DFT results

CuAgAsO4 (I-4, tetragonal), [100], [001] shear strain component = +4.5%; DFT-HSE06 (remark: without LO-TO splitting); highest phonon wavenumber at q = 0 (without LO–TO splitting): 836 cm^-1
Zn3BeTe4 (P-4m2, tetragonal), biaxially strained by -2.4% in the (100) plane; DFT-r2SCAN (remark: without LO-TO splitting); highest phonon wavenumber at q = 0 (without LO–TO splitting): 467 cm^-1
Zn3HgS2Te2 (R3m, rhombohedral); DFT-PBEsol (remark: without LO-TO splitting); highest phonon wavenumber at q = 0 (without LO–TO splitting): 320 cm^-1
BTeF (R3m, rhombohedral); r²SCAN+D3(BJ) (remark: without LO-TO splitting); highest phonon wavenumber at q = 0 (without LO–TO splitting): 1161 cm^-1
AlV5 (Cmmm, orthorhombic); DFT-r2SCAN (remark: without LO-TO splitting); highest phonon wavenumber at q = 0 (without LO–TO splitting): 393 cm^-1
Au3Pt (C2/m, monoclinic); DFT-PBEsol (remark: without LO-TO splitting); highest phonon wavenumber at q = 0 (without LO–TO splitting): 169 cm^-1
L10 CoPt (P4/mmm); DFT-PBEsol (remark: without LO-TO splitting); highest phonon wavenumber at q = 0 (without LO–TO splitting): 224 cm^-1
Zr2NaPTe2 (R-3m, rhombohedral); MACE-MPA-0 (machine-learned potential) (remark: without LO-TO splitting); highest phonon wavenumber at q = 0 (without LO–TO splitting): 330 cm^-1
CuPd2Zr (I4/mmm, tetragonal); DFT-PBEsol (remark: without LO-TO splitting); highest phonon wavenumber at q = 0 (without LO–TO splitting): 202 cm^-1
AlIr2Ti (Fm-3m, cubic); rVV10 (remark: without LO-TO splitting); highest phonon wavenumber at q = 0 (without LO–TO splitting): 293 cm^-1
BaAu2P4 (Fddd), +2% biaxial strain in the (010) plane, other dimensions held; DFT-HSE06 (remark: without LO-TO splitting); highest phonon wavenumber at q = 0 (without LO–TO splitting): 466 cm^-1
TiPd7 (I4/mmm), +2.4% biaxial strain in the (100) plane, other dimensions held; PET-OMAD-S (machine-learned potential) (remark: without LO-TO splitting); highest phonon wavenumber at q = 0 (without LO–TO splitting): 208 cm^-1